- orthorhombic CBr₂O₄ [Pna2₁, No. 33]: rVV10 (remark: without LO-TO splitting) top zone-centre optical mode 1520 cm^-1
- cubic AlIrTaLi [F4̄3m, No. 216]: GGA-PBEsol (remark: without LO-TO splitting) top zone-centre optical mode 457 cm^-1
- cubic CoRh [Pm3̄m, No. 221]: MACE-MPA-0 (machine-learned potential) (remark: without LO-TO splitting) top zone-centre optical mode 178 cm^-1
- hexagonal Cr₂ScB₆ [P6/mmm, No. 191]: HSE06 hybrid DFT (remark: without LO-TO splitting) top zone-centre optical mode 920 cm^-1
- rhombohedral VNa₃SSe₃ [R3m, No. 160]: GGA-PBEsol (remark: without LO-TO splitting) top zone-centre optical mode 471 cm^-1
- MgCoFe2B [P4/mmm]: GGA-PBEsol (remark: without LO-TO splitting) top zone-centre optical mode 728 cm^-1
- WAlSe4 [Cmmm]: PET-MAD-S 1.6 (machine-learned potential) (remark: without LO-TO splitting) top zone-centre optical mode 372 cm^-1
- orthorhombic SnYLa₂Sb [Pmc2₁, No. 26]: PET-MAD-S 1.6 (machine-learned potential) (remark: without LO-TO splitting) top zone-centre optical mode 135 cm^-1